{"formula": "freestanding anatase (I41/amd) TiO2 (101) slab with 6 cation layers", "case": "2×1 cell, bare, 1 Mg on Ti sites and 1 O vacancy per 39 Å² cell, dopants in the middle layers", "xc": "one-shot HSE06 on r²SCAN+rVV10 orbitals and geometries", "remark": "not checked against measurements; the k-mesh can miss a band edge", "depth of the valence band maximum below the higher of the two surface vacuum levels [eV]": 8.48, "ionisation energy on the lower-vacuum-level side [eV]": 8.41}
{"formula": "Si0.5Ge0.5(100) with OH bonded to each dimer's Si and H bonded to its Ge, alternating from side to side along the dimer row", "case": "band of the Ge-H stretch of GeH bonded to Ge and two Si (one mode per cell) at the reacting site after the step O-H* + MoO2Cl2 → O-MoO2Cl* + HCl, lateral cell size 1.2 nm²", "xc": "PBEsol", "remark": "not checked against measurements; one random arrangement of the alloy; the product may have lower forms", "infrared intensity I⊥ (per cell, field perpendicular to the surface plane) [km/mol]": 9.3}
{"formula": "intermediate of the gas-phase ligand exchange NbCp(CO)4 + AlH3 → NbH(CO)4 + AlH2Cp", "case": "2S+1 = 1, both reactant-side and product-side bonds present", "xc": "PBE0-D3(BJ)//ωB97X-D3(BJ)", "remark": "not checked against measurements", "enthalpy minus the summed enthalpies of the isolated reactants, all at 298 K [kJ mol⁻¹]": 22.3}
{"formula": "third transition state in the aqueous cleavage of the Ti-N bond of Ti(OH)3-NHTi(OH)3 (a cluster model of the oxidised surface of a nitride of Ti) by HF2⁻", "case": "3 further explicit waters, etchant at 1 mol/L, a path on which the metal first binds the new group; at this point: Ti-N breaks", "xc": "B3LYP-D4/C-PCM", "magnitude of the imaginary frequency ν‡ [cm-1]": 38}
{"formula": "two-layer CaI2 in parallel orientation (bottom layer AbC, top layer BcA)", "case": "stacking sequence read from the bottom up, capital letters denote anions", "xc": "r²SCAN+rVV10", "remark": "not checked against measurements", "ΔE_stack vs. AbC AbC [meV per unit cell]": 3.21}
{"formula": "Si2CN4", "sg": "Aea2", "case": "Pd interstitial defect (Pd_{i}), at the chemical-potential limit giving the lowest formation energy, Δμ(Pd) = 0 eV (elemental reference)", "xc": "r²SCAN with HSE06 band edges", "remark": "a lower state may be missing; an unsure finite-size correction; not checked against measurements", "charge-state +3 formation energy (EF at the VB maximum) [eV]": -0.24, "charge-state +2 formation energy (EF at the VB maximum) [eV]": -0.82, "charge-state -3 formation energy (EF at the VB maximum) [eV]": 16.43, "charge-state -4 formation energy (EF at the VB maximum) [eV]": 22.60}
{"formula": "antiparallel bilayer of GaSe-type AlSe on SnS2 in AbC CbbC stacking", "case": "stacking written from the bottom layer up, anion sites capitalized, lattice mismatch fully accommodated by strain", "xc": "optB86b-vdW", "remark": "not checked against measurements; sensitive to the choice of valence shells", "energy relative to AbC AccA stacking [meV per unit cell]": 75.32, "interlayer gap Δz between the interfacial atomic planes [Å]": 3.746}
{"formula": "the reaction Mo(CH2CHCH2)Cp(CO)2(g) + 14/3 O3(g) → Mo(s) + 6 CO2(g) + 4 CO(g) + 5 H2(g)", "xc": "optB88-vdW//rev-vdW-DF2", "remark": "this method missed its lab check, putting depositions too far uphill", "ZPE-uncorrected reaction energy (electronic energies only) [eV]": -30.22, "Gibbs free energy change at 200 °C for gaseous reactants and products each at 1 bar [eV]": -37.07, "Gibbs free energy change at 300 °C for gaseous reactants and products each at 1 bar [eV]": -38.31, "Gibbs free energy change at 400 °C for gaseous reactants and products each at 1 bar [eV]": -39.56}
{"formula": "Ni substitution for Ti at the (113) TB of C54 TiSi2", "case": "substituting on the most open Ti site, one solute atom per 0.72 nm², with a the shortest axis and c the longest", "xc": "r2SCAN", "remark": "not checked against measurements", "E_seg relative to a substitutional site in bulk TiSi2 (negative if bound) [eV]": -1.04}
{"formula": "hexagonal La2O3", "sg": "P-3m1", "case": "N on O's site next to N on O's site, charge +1, spin 1/2, on the O site with 6 La at a mean 2.73 Å and the O site with 4 La at a mean 2.39 Å, about Cs symmetry, nucleus: O with 4 La at 2.36 to 2.46 Å, 4.8 Å from the atom with the most spin", "xc": "r²SCAN on HSE06 geometries", "remark": "this charge is never the stable one", "CQ(¹⁷O) [MHz]": -0.45, "Voronoi spin population of the atom [electrons]": 0.005}
{"formula": "rutile SnO2", "sg": "P4_2/mnm", "case": "Ir on the Sn site (Ir_{Sn}), charge +1, spin 1, about D2h symmetry, nucleus: Sn with 6 O at 2.05 to 2.15 Å, 3.73 Å from the atom with the most spin, mean of 4 alike", "xc": "PBEsol on HSE06 geometries", "remark": "the isotropic part lacks core polarization", "¹¹⁹Sn isotropic hyperfine parameter [MHz]": -13.1, "¹¹⁹Sn dipolar hyperfine coupling T (A∥ = a_iso + 2T) [MHz]": -1.99}
{"formula": "GaF3(01-12) at its fivefold site", "case": "reaction Ga* + 3 F* + NH3(g) → Ga vacancy + GaF2(NH2)(g) + HF(g) at a top Ga atom (originally bonded to 5 F), 2.01 nm² cell", "xc": "rev-vdW-DF2//r²SCAN+rVV10", "remark": "r2SCAN+rVV10 missed its lab check on which materials etch", "total reaction energy per atom removed [eV]": 3.96}
{"formula": "amorphous Ga-Zn oxide (Ga:Zn = 2:1)", "case": "O atom (neighbours Ga at 1.80 Å (which has 4 O), Ga at 1.85 Å (3 O), Zn at 1.91 Å (4 O); 2.83 Å from the defect) at an O vacancy holding two H (charge 0; as two H on metals; the missing O was bonded to 3 Ga; nearest metals Ga at 1.8 Å, Ga at 2.1 Å, Ga at 2.2 Å, Zn at 3.4 Å and Ga at 3.5 Å)", "xc": "HSE06 ΔSCF on r²SCAN geometries", "remark": "not checked against measurements; a learned potential made the glass", "core-electron binding energy shift ΔCEBE of O 1s from the O mean in the defect-free film [eV]": -0.43}
{"formula": "SiH4* + F* → SiH3* + HF* at the Si-terminated (110) facet of Mo3Si with 17.7 F per nm² already preadsorbed", "case": "simulation cell of 1.35 nm² in the surface plane", "xc": "r²SCAN+rVV10//rev-vdW-DF2", "remark": "the same calculation in rev-vdW-DF2 missed its lab check on clean surfaces' barriers; the surface itself rearranges; the layer rearranges into a higher form than its reference, and a lower one may exist; only an estimate, as no saddle converged; it binds differently on the clean surface", "TS energy shift, covered minus clean surface, gas-referenced [eV]": 3.37}
{"formula": "amorphous In-Ga-Zn oxide (In:Ga:Zn = 1:3:6)", "case": "O atom (bonded to 2 Ga and 1 Zn; 3.14 Å from the defect) at an O vacancy (charge 0; the missing O was bonded to 2 Ga and 1 Zn; nearest metals Ga at 1.5 Å, Ga at 1.6 Å, Zn at 2.4 Å, Ga at 3.3 Å and Zn at 3.5 Å)", "xc": "LAK on r²SCAN geometries", "remark": "such values missed their lab check; a learned potential made the glass", "¹⁷O QCC (C_Q) [MHz]": 4.17}
{"formula": "amorphous Ga-Zn oxide (Ga:Zn = 1:1)", "case": "O atom (bonded to 2 Ga and 1 Zn at 1.88 to 2.03 Å), defect-free, quenched sample 7", "xc": "r²SCAN with semicore states", "remark": "such values missed their lab check; a learned potential made the glass", "¹⁷O QCC (C_Q) [MHz]": 6.24}